formula, symmetry, system, method, result, expt.
beta-Ga2O3, C2/m, +2.4% biaxial strain in the (100) plane, r2SCAN+D4, "lowest zone-center optical phonon frequency (negative if imaginary) 108.7 cm-1; ⟨ε∞⟩ 3.819; n_avg (long-wavelength limit, mean over directions) 1.954", "unstrained Ga2O3 (C2/m): refractive index 1.92 (at 589 nm); unstrained Ga2O3 (β, C2/m): electronic permittivity 3.6"
Ga4NAs2Sb, "I-42m, #121", -, DFT-HSE06, lowest zone-center optical phonon frequency (negative if imaginary) 84.26 cm-1, -